Calculated properties

compound & system & method & remark & result \\
\hline
bare monoclinic HfO2(001) & N atom (bonded to N and O) of intact adsorbed N2O, coverage 0.95 per nm² & PBEsol ΔSCF on r²SCAN+rVV10 geometries & its lab check passed, but had no case like this; the surface is metastable, as it has a lower form; less sure, as electrons probably drifted into a level that the hole pulls down & EB(N 1s) (adsorbate-free surface E_vac = 0, calibrated to one experimental line) 407.00 eV \\
F-terminated m-HfO2(-111) (18.3 F nm⁻²) & reaction Hf(CH3COO)* + 3 F* → Hf vacancy + HfF3(CH3COO)(g) at a top Hf atom (originally bonded to 6 F; already out on the surface, 6.3 Å from its lattice site), for a reconstructed variant of the surface, lateral cell area 1.31 nm² & ωB97M-V//r²SCAN+rVV10 & not checked against measurements; the surface has many rebuilt forms, and lower ones may exist; the surface is metastable, as it has a lower form & E_des of the etch product 3.30 eV \\